Computed values

With HSE06, we obtain for CdInPS in P3m1 a ΔH$_{f}$ of -0.39 eV per atom.

With r2SCAN, we obtain for Au$_{2}$SnSb in P4/mmm a ΔH$_{f}$ of -0.06 eV per atom.